Crystal  Symmetry  Method  Average electron effective mass [m_e]
Ac2CoFeO6  Fm-3m, cubic  r2SCAN+U  1.15
cadmium oxyorthosilicate  P-43m, cubic  DFT (r2SCAN)  0.24
Sr2YSbO6  R-3, rhombohedral  DFT (r2SCAN)  0.44
CdZr(BO3)2  R-3  DFT (r2SCAN)  0.86
calcium silicon nitride  I-42d, tetragonal  DFT (r2SCAN)  1.70
GaPSe3  R-3, rhombohedral  DFT (r2SCAN)  0.64
BiCr3Se6  C2/m  r2SCAN+rVV10  0.22
KInS2  R-3m, rhombohedral  DFT (r2SCAN)  0.28
Pb4OSe3  Pmmn, orthorhombic  r2SCAN+rVV10  0.24
CuTe2Br  P21/c, monoclinic  DFT (r2SCAN)  1.01
NaCaIBr2  Cmcm, orthorhombic  r2SCAN+rVV10  0.86
CaMg4O5  R-3m, rhombohedral  DFT (r2SCAN)  1.04